Computed values

Calculations on TaNb<sub>2</sub>C<sub>3</sub>(100) surface [P4/nmm] (6.3 Å thick) with HSE06 hybrid DFT yield an electronic density of states near the Fermi level (within about 0.2 eV) of 0.324 states/eV per atom. Calculations on As-site Fe (Fe<sub>As</sub>) (6-fold site) in monoclinic diarsenic tritelluride (1/12 substitution) with r2SCAN+rVV10 yield a total spin moment per cell of 5.002 μB and a maximum local spin moment of 3.567 μB.